Simulation summary

Calculations on solid C9H27B3N6 (SMILES CN(C)B1N(C)B(N(C)C)N(C)B(N(C)C)N1C) (molecular crystal, space group P-1, 2 formula units per primitive cell) with rev-vdW-DF2 (remark: this method missed its lab check on differences between like compounds; melting and decomposition are ignored; this functional's sublimation energies depend on the pseudopotentials) yield a log10 of the vapor pressure in Pa at 25 °C of -2.9, a log10 of the vapor pressure in Pa at 75 °C of 0.0, a log10 of the vapor pressure in Pa at 125 °C of 2.2, a log10 of the vapor pressure in Pa at 175 °C of 3.8 and a sublimation point at 1 Torr of 397 K.
Calculations on solid Ni(C9H21Si2)2 (C9H21Si2 has SMILES C[Si](C)(C)C=C[CH-][Si](C)(C)C) (molecular crystal, space group P-1) with rev-vdW-DF2 (remark: this method missed its lab check on differences between like compounds; melting and decomposition are ignored; this method overstates metal-organics' vapor pressures, on average over tenfold; this functional's sublimation energies depend on the pseudopotentials) yield a log10 of the vapor pressure in Pa at 25 °C of -4.4, a log10 of the vapor pressure in Pa at 100 °C of -0.1, a log10 of the vapor pressure in Pa at 150 °C of 1.9, a log10 of the vapor pressure in Pa at 200 °C of 3.5 and a sublimation point at 1 Torr of 429 K.
With rev-vdW-DF2, we obtain for solid Sr(C14H23)2(thf) (C14H23 has SMILES CC(C)c1cc(C(C)C)c(C(C)C)[cH-]1) (molecular crystal, space group C2/c, 2 formula units per primitive cell) (remark: this method missed its lab check on differences between like compounds; melting and decomposition are ignored; this method overstates metal-organics' vapor pressures, on average over tenfold; this functional's sublimation energies depend on the pseudopotentials) a log10 of the vapor pressure in Pa at 25 °C of -11.4, a log10 of the vapor pressure in Pa at 200 °C of 0.1, a log10 of the vapor pressure in Pa at 250 °C of 2.0, a log10 of the vapor pressure in Pa at 300 °C of 3.5 and a sublimation point at 1 Torr of 527 K.
Calculations on solid Fe(C8H14NO)2 (C8H14NO has SMILES CC([O-])=CC(C)=NC(C)C) (molecular crystal, space group Iba2, 4 formula units per primitive cell) with r²SCAN+rVV10//rev-vdW-DF2 (remark: the same calculation in rev-vdW-DF2 missed its lab check on differences between like compounds; melting and decomposition are ignored) yield a log10 of the vapor pressure in Pa at 25 °C of -6.6, a log10 of the vapor pressure in Pa at 125 °C of -0.5, a log10 of the vapor pressure in Pa at 175 °C of 1.6, a log10 of the vapor pressure in Pa at 225 °C of 3.2 and a sublimation point at 1 Torr of 464 K.